When perovskite SmVO3 (double counting: following, kelvin: 600) is calculated with r²SCAN+DMFT at 600 K with no U on the anions, paramagnetic (remark: 4f levels left out; 4f moments left out), the paramagnet's gap by DMFT is 0.0 eV, the paramagnet's largest lasting local moment along one axis by DMFT is 1.84 μB and the largest instantaneous local moment along one axis by DMFT is 2.14 μB.

We ran DFT (r2SCAN) on Ta4N5 in I4/m and found that its shear modulus is 182 GPa and its Young's modulus is 458 GPa.